Computed values

compound & system & functional & remark & energy of the final state relative to the neutral dangling bond alone, H2 in the gas and an electron at the conduction edge of Si0.75Ge0.25 [eV] \\
\hline
dangling bond on a Si atom with two Si-Ge bonds and one Si-O bond near the interface of a HfO$_2$/SiO$_2$ gate stack on Si$_{0.75}$Ge$_{0.25}$(001) pseudomorphically strained to Si & 0.4 Å into the Si0.75Ge0.25 from interface 4, the lower (001) face of Si0.75Ge0.25 against SiO2, total charge -1, reaction: Si-H + H in a bond of the channel → bare Si + H2 & r²SCAN & one path at one site in one model; the bonds that change differ from those named; an end point may not be fully relaxed; the products have a lower arrangement; the same calculation in HSE06 missed its lab check & -0.02 \\
threefold-coordinated Si atom bonded to two O and one Si near the interface of SiO$_2$ on Si$_{0.75}$Ge$_{0.25}$(110) strained to the in-plane lattice constant of Si & 1.4 Å into the amorphous SiO2 from interface 1, total charge -1, reaction: Si-H + H in a bond of the channel → bare Si + H2 & HSE & one path at one site in one model; the bonds that change differ from those named; the products have a lower arrangement; this method missed its lab check & 0.88 \\